| Compound | System | Method | Remark | Result |
|---|---|---|---|---|
| SiH3CH3 adsorbed on Si-terminated tetragonal MoSi2(112) precovered with 9.7 CO per nm² | 1.24 nm² cell | rev-vdW-DF2 | the surface itself rearranges; the layer rearranges into a lower form than its reference; an adsorbed state may be short-lived; the layer has a lower arrangement that the search missed; may include a further rebuilding of the surface | C–H bond length in the adsorbate 1.10 Å; C–Si bond length in the adsorbate 1.86 Å; longest Si-H bond length in the adsorbate 1.56 Å |
| CH₃OH on Ru(0001) with 2.9 TMM nm⁻² preadsorbed | 1.02 nm² cell, tmm: trimethylenemethane | rev-vdW-DF2 | - | C–H bond length in the adsorbate 1.10 Å; C–O bond length in the adsorbate 1.43 Å; O–H bond length in the adsorbate 0.97 Å |